Simulation summary

| Compound | Space group | System | Theory | Remark | Result |
|---|---|---|---|---|---|
| W2Mo2Ni | P1, No. 1 | (001) biaxial strain, ε = +0.75% | EAM (force field) | - | energy relative to the unstrained cell 2.148 meV/atom; mean in-plane stress, positive in tension 3.047 GPa |
| TiV3Co8 | P-4m2, No. 115 | same cell size and shape as TiV3Cr8 | r²SCAN | - | density of states within about 0.4 eV of the Fermi level 1.165 states/eV per atom; spin polarisation near the Fermi level -15.13 %; largest spin moment on one atom 1.748 μB |
| Hf2ZrCrN4 | Pmmm, No. 47 | - | MS1 | - | net moment 0.34 μB/atom |
| C10H8Cl2AuI2N2 | P-1, No. 2 | - | HSE06+D3(BJ) | doubtful: a missing or small moment may come from starting with too little spin, or none | computed band gap 0.00 eV |
| Y2Au2ZnHg2 | P-1, No. 2 | - | PET-MAD-S 1.6 (machine-learned potential) | - | volume 21.6 Å³/atom |
| CdHg4Se5 | I-4 | - | LDA | - | lowest optical phonon at the zone centre (negative if imaginary) 29.60 cm⁻¹ |
| Mo3Ru2Ni | P-6m2, No. 187 | - | PBEsol+SOC | - | density of states within about 0.2 eV of the Fermi level 0.883 states/eV per atom |
| C24F16N2 | P21/c | - | HSE06+D3(BJ) | - | computed band gap 2.48 eV |
| NiWO4 | P2/c, No. 13 | at 4 GPa | r²SCAN | - | net moment 0.33 μB/atom |
| KCuBi2O2Se2 | P-4m2, No. 115 | - | r²SCAN | - | computed smallest direct gap 0.976 eV |
| ZrTiCoIn | P4mm, No. 99 | - | PBEsol+DMFT | - | largest lasting moment of a d shell in the paramagnet 0.311 μB; largest instantaneous moment of a d shell 1.633 μB; mass enhancement of the quasiparticles 1.273 |
| MgLi2SiS4 | I-42m, No. 121 | - | PBEsol | - | extinction coefficient at 193 nm 1.252 |
| CaSnCl4 | C2/m, No. 12 | - | rev-vdW-DF2 | - | mean electron mass 0.86 m_e |
| Ta4Ru2NiAl9 | P4mm, No. 99 | biaxially strained by -4.5% in the (001) plane, cell otherwise fixed | HSE06 | - | computed band gap 0.00 eV |
| Nb2RhCu3Al2 | P3m1, No. 156 | - | PET-OMat-S (machine-learned potential) | - | bulk modulus 153 GPa |
| LiGeBiTe3 | P3m1 | - | MS2 | - | energy of formation -0.36 eV/atom |
| W5Nb | P4/mmm, No. 123 | - | HSE06 | - | computed band gap 0.00 eV |
| RhCo3N | Pm-3m | - | PBEsol | - | net moment 1.14 μB/atom |
| SrCuSe2 | Cmcm | - | HSE06 | doubtful: it includes the strain energy of another functional's geometry | energy of formation -1.16 eV/atom |
| MgCdHg2Se4 | P4mm, No. 99 | same cell size and shape as MgCdHg2S4 | PBEsol | - | density of states within about 0.2 eV of the Fermi level 0.334 states/eV per atom |
| Ta2SnS4Se2 | P3m1, No. 156 | biaxially strained by +2.4% in the (0001) plane, cell otherwise fixed | rev-vdW-DF2 | - | computed band gap 0.00 eV |
| GaBN2 | P3m1 | - | HSE06 | - | computed smallest direct gap 4.745 eV |
| Ag2HgSiSe3Te | Cm, No. 8 | - | r²SCAN | doubtful: it includes the strain energy of another functional's geometry | energy of formation -0.26 eV/atom |
| Nb3Pt2 | I4/mmm, No. 139 | - | PBEsol | - | volume 16.7 Å³/atom |
| Ti5Ir4Al | P4/mmm | - | PET-OMat-S (machine-learned potential) | - | volume 15.4 Å³/atom |
| NiPtAg4Cu10 | Pm, No. 6 | -1.5% strain applied along the [001] axis | r²SCAN+SOC | - | density of states within about 0.4 eV of the Fermi level 0.374 states/eV per atom |
| SnPt3S8 | P-3m1 | on the lattice of SnPt3Se8 | rev-vdW-DF2 | - | computed smallest direct gap 0.769 eV |
| MoPtCo | P21/m, No. 11 | - | PBEsol | - | longitudinal speed of sound in a polycrystal 5.560 km/s; transverse speed of sound in a polycrystal 2.919 km/s; elastic Debye temperature 409.6 K |
| LaIrSi2 | Cmcm, No. 63 | - | r²SCAN+rVV10+SOC | - | density of states within about 0.2 eV of the Fermi level 0.491 states/eV per atom |
| Cs2Cd2AsBi | P4mm, No. 99 | - | PBEsol | - | volume 33.9 Å³/atom |
| CoAl2 | I4/mmm, No. 139 | - | MACE-MPA-0 (machine-learned potential) | - | lowest optical phonon at the zone centre (negative if imaginary) 212.1 cm⁻¹ |
| Hf3Fe | Pm-3n | - | AM05 | not the ground state | net moment 0.21 μB/atom |